Computed values

* amorphous indium gallium zinc oxide with an atomic ratio of In:Ga:Zn = 1:4:1, Ga atom (bonded to 4 O; 3.95 Å from the defect) at an O vacancy (charge +2; the missing O was bonded to 2 Ga and 1 Zn; nearest metals Ga at 2.3 Å, Zn at 2.4 Å, Ga at 2.6 Å, Ga at 3.5 Å and Ga at 3.6 Å): LAK on r2SCAN geometries (remark: such values missed their lab check; a learned potential made the glass) ⁷¹Ga QCC (C_Q) -21.1 MHz
* amorphous Ga₂O₃, Ga atom (bonded to 4 O; 3.17 Å from the defect) at interstitial H (charge -1; as H on metal; nearest metals Ga at 1.7 Å, Ga at 1.9 Å, Ga at 2.8 Å, Ga at 3.2 Å and Ga at 3.3 Å): r²SCAN (remark: such values missed their lab check; a learned potential made the glass; usually not the lowest form at this charge) ⁷¹Ga QCC (C_Q) 20.1 MHz, η_Q 0.82